{"formula": "Zr4IrSi4", "sg": "C2/m", "case": "(20-1) surface", "xc": "r2SCAN", "surface energy [J/m2]": 1.87}